ordered Hg0.3Cd0.7F2 (C2/m) by r2SCAN+rVV10 → magnetic moment per atom 0.0 μ_B/atom
NiPd2Te2 (P21/m) by r2SCAN → magnetic moment per atom 0.0 μ_B/atom
Sc2Hf3N6 (R-3m) by r2SCAN+rVV10 → magnetic moment per atom 0.0 μ_B/atom
Li4BiTa2SbO12 (Pc) by r2SCAN+rVV10 → magnetic moment per atom 0.0 μ_B/atom
BaPd6O8 (Fm-3m) by r2SCAN (remark: the magnetic order is undecided) → magnetic moment per atom 0.1 μ_B/atom
Ca4YSb3 (P-31m) by r2SCAN → magnetic moment per atom 0.0 μ_B/atom
ZnAu2O4 (Fddd) by r2SCAN → magnetic moment per atom 0.0 μ_B/atom
Ag2PbMgSe4 (I-4) by HSEsol → magnetic moment per atom 0.0 μ_B/atom